Computed values

DFT (r2SCAN) run on Ta4NbRu in Cmmm, orthorhombic finished: reflectivity at 450 nm = 62 %, reflectivity at 550 nm = 61 %, reflectivity at 633 nm = 60 %, reflectivity at 650 nm = 60 %
DFT (r2SCAN) run on Mg2Rh4InSn in P4/mmm finished: reflectivity at 450 nm = 48 %, reflectivity at 550 nm = 55 %, reflectivity at 633 nm = 53 %, reflectivity at 650 nm = 53 %
DFT (r2SCAN) run on La3RuIn in P2_1/m, monoclinic finished: reflectivity at 450 nm = 53 %, reflectivity at 550 nm = 56 %, reflectivity at 633 nm = 56 %, reflectivity at 650 nm = 56 %
DFT (r2SCAN) run on CaPd2Au3 in P6/mmm, hexagonal finished: reflectivity at 450 nm = 51 %, reflectivity at 550 nm = 50 %, reflectivity at 633 nm = 57 %, reflectivity at 650 nm = 57 %
DFT (r2SCAN) run on YCu3Si2 in C2/m, monoclinic finished: reflectivity at 450 nm = 42 %, reflectivity at 550 nm = 43 %, reflectivity at 633 nm = 45 %, reflectivity at 650 nm = 47 %
DFT (r2SCAN) run on CaPd2Ga5 in Immm, orthorhombic finished: reflectivity at 450 nm = 63 %, reflectivity at 550 nm = 69 %, reflectivity at 633 nm = 69 %, reflectivity at 650 nm = 69 %
DFT (r2SCAN) run on V3Al2 in C2/c, monoclinic finished: reflectivity at 450 nm = 55 %, reflectivity at 550 nm = 57 %, reflectivity at 633 nm = 58 %, reflectivity at 650 nm = 57 %
DFT (r2SCAN) run on LaTaGe3 in P6_3/mmc, hexagonal finished: reflectivity at 450 nm = 51 %, reflectivity at 550 nm = 53 %, reflectivity at 633 nm = 53 %, reflectivity at 650 nm = 53 %
DFT (r2SCAN) run on Zr6Ni2N in C2/m finished: reflectivity at 450 nm = 49 %, reflectivity at 550 nm = 54 %, reflectivity at 633 nm = 55 %, reflectivity at 650 nm = 56 %
DFT (r2SCAN) run on CaAg4Sn12 in Im-3, cubic finished: reflectivity at 450 nm = 68 %, reflectivity at 550 nm = 71 %, reflectivity at 633 nm = 75 %, reflectivity at 650 nm = 75 %
DFT (r2SCAN) run on TlSc3N2 in P6_3/mmc, hexagonal finished: reflectivity at 450 nm = 31 %, reflectivity at 550 nm = 50 %, reflectivity at 633 nm = 53 %, reflectivity at 650 nm = 53 %
DFT (r2SCAN) run on Y6SbS4 in Cmcm, orthorhombic finished: reflectivity at 450 nm = 29 %, reflectivity at 550 nm = 45 %, reflectivity at 633 nm = 51 %, reflectivity at 650 nm = 53 %
DFT (r2SCAN) run on Nb2PdAl3 in P6_3/mmc, hexagonal finished: reflectivity at 450 nm = 52 %, reflectivity at 550 nm = 54 %, reflectivity at 633 nm = 54 %, reflectivity at 650 nm = 54 %
DFT (r2SCAN) run on molybdenum diphosphide in Cmc2_1, orthorhombic finished: reflectivity at 450 nm = 47 %, reflectivity at 550 nm = 48 %, reflectivity at 633 nm = 47 %, reflectivity at 650 nm = 47 %
r2SCAN+rVV10 run on TaWTe4 in Pmn2_1, orthorhombic finished: reflectivity at 450 nm = 37 %, reflectivity at 550 nm = 34 %, reflectivity at 633 nm = 37 %, reflectivity at 650 nm = 37 %
DFT (r2SCAN) run on Y2FeAlC in P4/mmm, tetragonal finished: reflectivity at 450 nm = 50 %, reflectivity at 550 nm = 56 %, reflectivity at 633 nm = 51 %, reflectivity at 650 nm = 50 %
r2SCAN+rVV10 run on La6Sb3P2Te in C2/m finished: reflectivity at 450 nm = 36 %, reflectivity at 550 nm = 33 %, reflectivity at 633 nm = 33 %, reflectivity at 650 nm = 33 %
DFT (r2SCAN) run on Ni6AlGe in P4/mmm, tetragonal finished: reflectivity at 450 nm = 54 %, reflectivity at 550 nm = 61 %, reflectivity at 633 nm = 64 %, reflectivity at 650 nm = 65 %
r2SCAN+U run on Ba2V2O5 in P4/mmm finished: reflectivity at 450 nm = 21 %, reflectivity at 550 nm = 16 %, reflectivity at 633 nm = 13 %, reflectivity at 650 nm = 12 %
DFT (r2SCAN) run on Pd5PtCu6 in Cmmm, orthorhombic finished: reflectivity at 450 nm = 57 %, reflectivity at 550 nm = 61 %, reflectivity at 633 nm = 63 %, reflectivity at 650 nm = 63 %
DFT (r2SCAN) run on TiAl2 in Cmmm finished: reflectivity at 450 nm = 48 %, reflectivity at 550 nm = 56 %, reflectivity at 633 nm = 57 %, reflectivity at 650 nm = 57 %
DFT (r2SCAN) run on Ca2Pd3Ga4Si in P-4m2, tetragonal finished: reflectivity at 450 nm = 50 %, reflectivity at 550 nm = 59 %, reflectivity at 633 nm = 65 %, reflectivity at 650 nm = 66 %
DFT (r2SCAN) run on Hf2TaIn in P4/mmm finished: reflectivity at 450 nm = 47 %, reflectivity at 550 nm = 45 %, reflectivity at 633 nm = 46 %, reflectivity at 650 nm = 47 %
DFT (r2SCAN) run on SrCoGe2 in R-3m, rhombohedral finished: reflectivity at 450 nm = 33 %, reflectivity at 550 nm = 40 %, reflectivity at 633 nm = 46 %, reflectivity at 650 nm = 47 %